First-principles data

crystal & space group & system & method & result \\
\hline
SrMg8Ga4 & I4/mmm & carbon at an interstitial site & DFT-r2SCAN & C binding energy (one added atom) -1.45 eV; ΔV_rel(C_i) 5.2 Å3; change in total magnetic moment of the cell on adding one C atom 0.00 μ_B \\
HfZr2O6 & Pnnm & neutral oxygen vacancy defect & DFT-r2SCAN & vacancy-induced change in total magnetic moment 0.00 μ_B \\